- NpBi6O12 [#148]: r2SCAN meta-GGA net magnetization 0.1 μB/atom
- AgReBr6 [R-3]: r2SCAN meta-GGA mean atomic spin moment of rhenium including its induced spin density 1.99 μB
- C15H11NOS2 [P-1]: r2SCAN+rVV10 magnitude of e²qQ/h at the N site 4.11 MHz, frequency of the uppermost N NQR line 3.29 MHz
- CsP2AtO8 [C2/m]: r2SCAN shifted to the HSE06 gap with spin–orbit coupling long-wavelength index of refraction 1.88, high-frequency relative permittivity 3.53, index of refraction at 589 nm 1.99, birefringence Δn at long wavelengths 0.104, birefringence value (Δn) at λ = 589 nm 0.151, reciprocal dispersive power 8.3
- BeKSbSe3 [#11]: r2SCAN+rVV10 ΔE(VB1–VB2) 0.15 eV
- Pt6Ca2Ge3 [#189]: r2SCAN meta-GGA ε″ (interband, 0.5 eV) 51, ε″ (interband, 0.75 eV) 44, ε″ (interband, 1 eV) 33, ε″ (interband, 1.25 eV) 20, ε″ (interband, 1.5 eV) 19, ε″ (interband, 2 eV) 15
- AlGaMgSc [#47]: r2SCAN meta-GGA Al 3p orbital occupancy per atom 2.5, occupied Al 3p band center relative to the Fermi level -2.84 eV
- Sr3SbAs [#14]: r2SCAN+rVV10 calculated energy gap 0.9 eV
- Ga2MnZr [#123]: r2SCAN meta-GGA NN Mn–Ga separation 2.86 Å, NN Zr–Ga separation 2.86 Å
- CsVO(SO4)2 [P21/c]: r2SCAN meta-GGA magnitude of e²qQ/h at the V site 4.37 MHz, frequency of the uppermost V NQR line 0.877 MHz
- C16H12N2O2 [P21/c]: HSE06 hybrid DFT calculated minimum direct band gap 2.81 eV, calculated band gap with SOC 2.69 eV
- Cd(SO2)2(AsF6)2 [Fdd2]: r2SCAN meta-GGA B/G ratio 1.66, longitudinal sound velocity 2.88 km/s, transverse elastic wave velocity vt 1.66 km/s, average sound velocity 1.85 km/s, Debye temperature 230 K, lower limit of lattice thermal conductivity 0.60 W m-1 K-1
- Sc3OsC3 [Cmcm]: r2SCAN meta-GGA enthalpy of formation -0.6 eV/atom
- ZrMo5 [C2/m]: r2SCAN meta-GGA C11 381 GPa, C12 135 GPa, C13 162 GPa, C22 416 GPa, C23 138 GPa, C33 381 GPa
- RhSr2O3 [#71]: r2SCAN shifted to the HSE06 gap long-wavelength index of refraction 3.28, high-frequency relative permittivity 10.8, birefringence Δn at long wavelengths 2.492, birefringence value (Δn) at λ = 589 nm 0.705, photon energy at which the direct absorption coefficient reaches 1 μm⁻¹ 1.45 eV, calculated absorption edge offset above Eg 0.03 eV
- cadmium monoxide [#156]: r2SCAN meta-GGA Cd 4d orbital occupancy per atom 9.9, centroid of the occupied Cd 4d PDOS (E_VBM = 0) -6.51 eV, O 2p orbital occupancy per atom 5.3, centroid of the occupied O 2p PDOS (E_VBM = 0) -1.97 eV
- Sc4InSnC2 [P-6m2]: r2SCAN meta-GGA principal component of the electric field gradient at the indium site -31.8 ×10²¹ V/m², electric field gradient asymmetry η at the indium nucleus 0.00, magnitude of e²qQ/h at the In site 594 MHz, frequency of the uppermost In NQR line 98.9 MHz, principal component of the electric field gradient at the tin site -37.4 ×10²¹ V/m², electric field gradient asymmetry η at the tin nucleus 0.00
- MnBi2S4 [#227]: r2SCAN+rVV10 E(VB) − E(VB−1) in the spin channel of the valence-band maximum 0.00 eV
- Zn2PdO4 [Imma]: r2SCAN with spin–orbit coupling valence-band spin-splitting energy 0.00 meV, valence-band spin-splitting coefficient α 0.00 eV Å, CB spin splitting 0.00 meV, conduction band spin splitting parameter αc 0.00 eV Å
- C4H14CaN2O7 [#2]: r2SCAN+rVV10 electron band mass 4.00 m₀
- indium(II) selenide [#139]: r2SCAN meta-GGA L* 75, CIELAB a* -3, CIE 1976 b* coordinate 2, CIELAB chroma C* 4
- ZnAu4Ac2Si3 [#115]: r2SCAN meta-GGA maximum ρλ over the transport axes 28.2 ×10⁻¹⁶ Ω m²
- C8H8CuF6N4Sb [#2]: HSE06 hybrid DFT calculated minimum direct band gap 2.95 eV, calculated band gap with SOC 2.91 eV, calculated SOC-corrected minimum direct gap 2.91 eV
- AlPd6Ni [#65]: r2SCAN meta-GGA enthalpy of formation -0.3 eV/atom
- ordered Mn5Ge1.5Si1.5 [#189]: r2SCAN meta-GGA shear modulus μ 76.4 GPa, elastic modulus (E) 192 GPa, Poisson's ratio (μ) 0.25, mass density 6.65 g/cm3, modulus of hydrostatic compression 129 GPa, universal anisotropic index 0.46
- Tl2ThI2Br4 [C2/m]: r2SCAN+rVV10 n-type DOS effective mass 2.2 m₀, NC (300 K) 8.1e+19 per cm³, energy separation between the two lowest conduction bands 0.06 eV, hole eff. mass 2.3 m₀, hole density-of-states effective mass 6.2 m₀, effective density of states in the valence band at 300 K 3.9e+20 per cm³
- Tl4SIF [P21/m]: r2SCAN+rVV10 calculated SOC-corrected minimum direct gap 1.55 eV
- SnTi2P [#160]: r2SCAN meta-GGA reflectivity at 450 nm 46 %, reflectivity at 550 nm 49 %, reflectivity at 633 nm 51 %, reflectivity at 650 nm 51 %
- Ni4MnEr [#216]: r2SCAN meta-GGA net magnetic moment excluding 4f moments 5.62 μB per formula unit, magnetisation excluding the 4f contribution 0.82 T, percent spin polarization at the Fermi level excluding 4f moments -72
- CdCu2SiSe4 [#121]: r2SCAN meta-GGA ⟨V_Bader⟩(Cu) 15.3 Å3, ⟨V_Bader⟩(Cd) 21.3 Å3, ⟨V_Bader⟩(Si) 9.4 Å3, ⟨V_Bader⟩(Se) 29.4 Å3
- Mg3Pd2PtGa3 [P-62m]: r2SCAN meta-GGA Re εr at 633 nm wavelength -24, imaginary dielectric function ε2(633 nm) 18
- Pt2Sc2Ge3 [#63]: r2SCAN meta-GGA average volume per atom 18 A^3/atom